DFT results

DFT (LDA) gives KNa2N9 in C2/m, monoclinic (remark: doubtful: it includes the strain energy of another functional's geometry) an energy of mixing ΔE_mix (reference states: NaN3 and KN3, both in space group C2/m) of 3.722 meV per atom.